Compound & Space group & Theory & Result \\
\hline
CaIn$_2$Ga$_2$ & I4/mmm & DFT (r2SCAN) & field gradient Vzz (Ca) 0.66 ×10²¹ V/m²; field gradient's asymmetry (Ca) 0.00; quadrupole coupling size (Ca) 0.653 MHz; highest NQR line (Ca) 0.140 MHz; field gradient Vzz (In) -8.37 ×10²¹ V/m²; field gradient's asymmetry (In) 0.00 \\
CaRhIrP2 & P3221 & DFT (r2SCAN) & field gradient Vzz (Ca) -1.43 ×10²¹ V/m²; field gradient's asymmetry (Ca) 0.58; quadrupole coupling size (Ca) 1.41 MHz; highest NQR line (Ca) 0.292 MHz; field gradient Vzz (Rh) 8.07 ×10²¹ V/m²; field gradient's asymmetry (Rh) 0.06 \\
LaCo$_2$AlC & Cmcm & DFT (r2SCAN) & field gradient Vzz (C) -2.78 ×10²¹ V/m²; field gradient's asymmetry (C) 0.23 \\
KCdZnCl$_5$ & C2/c & r2SCAN+rVV10 & field gradient Vzz (Zn) -1.25 ×10²¹ V/m²; field gradient's asymmetry (Zn) 0.89; quadrupole coupling size (Zn) 3.70 MHz; highest NQR line (Zn) 0.997 MHz \\
K$_2$SrMgCl$_6$ & P2$_1$/c & r2SCAN+rVV10 & field gradient Vzz (K) -0.89 ×10²¹ V/m²; field gradient's asymmetry (K) 0.32; quadrupole coupling size (K) 1.29 MHz; highest NQR line (K) 0.658 MHz; field gradient Vzz (Sr) 0.53 ×10²¹ V/m²; field gradient's asymmetry (Sr) 0.88 \\
ZnAlF5 & Immm & DFT (r2SCAN) & field gradient Vzz (Zn) -8.17 ×10²¹ V/m²; field gradient's asymmetry (Zn) 0.76; quadrupole coupling size (Zn) 24.1 MHz; highest NQR line (Zn) 6.63 MHz; field gradient Vzz (Al) 0.33 ×10²¹ V/m²; field gradient's asymmetry (Al) 0.68 \\
C$_{18}$H$_{13}$F$_3$INO$_2$ & P$\bar{1}$ & r2SCAN+rVV10 & field gradient Vzz (N) -9.60 ×10²¹ V/m²; field gradient's asymmetry (N) 0.26; quadrupole coupling size (N) 4.74 MHz; highest NQR line (N) 3.87 MHz; field gradient Vzz (I) 119 ×10²¹ V/m²; field gradient's asymmetry (I) 0.13 \\
Cu$_5$Au$_6$Ge & Cmmm & DFT (r2SCAN) & field gradient Vzz (Ge) -0.96 ×10²¹ V/m²; field gradient's asymmetry (Ge) 0.79; quadrupole coupling size (Ge) 4.57 MHz; highest NQR line (Ge) 0.722 MHz \\
Cs$_2$CaMgSb$_2$ & P$\bar{4}$m2 & r2SCAN+rVV10 & field gradient Vzz (Sb) -17.2 ×10²¹ V/m²; field gradient's asymmetry (Sb) 0.70; quadrupole coupling size (Sb) 226 MHz; highest NQR line (Sb) 62.7 MHz \\
NiRh4Zn5 & P4/mmm & DFT (r2SCAN) & field gradient Vzz (Ni) -2.20 ×10²¹ V/m²; field gradient's asymmetry (Ni) 0.00; quadrupole coupling size (Ni) 8.62 MHz; highest NQR line (Ni) 4.31 MHz \\
Ba$_6$Zn$_5$In & Cmmm & DFT (r2SCAN) & field gradient Vzz (In) -2.90 ×10²¹ V/m²; field gradient's asymmetry (In) 0.40; quadrupole coupling size (In) 54.1 MHz; highest NQR line (In) 8.90 MHz \\
RbKCu$_2$F$_8$ & I$\bar{4}$ & DFT (r2SCAN) & field gradient Vzz (Rb) -1.60 ×10²¹ V/m²; field gradient's asymmetry (Rb) 0.00; quadrupole coupling size (Rb) 5.18 MHz; highest NQR line (Rb) 2.59 MHz; field gradient Vzz (K) -0.42 ×10²¹ V/m²; field gradient's asymmetry (K) 0.00 \\
Fr3IF2 & Immm & r2SCAN+rVV10 & field gradient Vzz (I) 1.51 ×10²¹ V/m²; field gradient's asymmetry (I) 0.64; quadrupole coupling size (I) 25.2 MHz; highest NQR line (I) 7.08 MHz; field gradient Vzz (F) -0.30 ×10²¹ V/m²; field gradient's asymmetry (F) 0.70 \\
Sn$_4$AsSeS$_2$ & P2/m & r2SCAN+rVV10 & field gradient Vzz (As) 2.41 ×10²¹ V/m²; field gradient's asymmetry (As) 0.13; quadrupole coupling size (As) 18.1 MHz; highest NQR line (As) 9.08 MHz; field gradient Vzz (Se) 1.74 ×10²¹ V/m²; field gradient's asymmetry (Se) 0.63 \\
VPd$_9$Al$_2$ & P4/mmm & DFT (r2SCAN) & field gradient Vzz (V) 1.43 ×10²¹ V/m²; field gradient's asymmetry (V) 0.00; quadrupole coupling size (V) 1.80 MHz; highest NQR line (V) 0.387 MHz; field gradient Vzz (Al) 0.05 ×10²¹ V/m²; field gradient's asymmetry (Al) 0.00 \\
Cs$_2$AgScCl$_6$ & Fm$\bar{3}$m & r2SCAN+rVV10 & field gradient Vzz (Cs) 0.00 ×10²¹ V/m²; field gradient Vzz (Ag) 0.00 ×10²¹ V/m²; field gradient Vzz (Sc) 0.00 ×10²¹ V/m²; field gradient Vzz (Cl) 7.83 ×10²¹ V/m²; field gradient's asymmetry (Cl) 0.00; quadrupole coupling size (Cl) 15.5 MHz \\